Computed values

DFT (r2SCAN) predicts that the nickel aluminum germanide NiAl3Ge (space group R3m, #160) has an energy of formation of -0.21 eV per atom. DFT (r2SCAN) predicts that lanthanum gallate (space group P4/mbm, #127) has an energy of formation of -2.94 eV per atom. DFT (r2SCAN) predicts that Si3As2 (space group P63/mmc) has an energy of formation of -0.07 eV per atom. DFT (r2SCAN) gives CoAlO3 (space group R32) (no spin) an energy of formation of -2.29 eV per atom.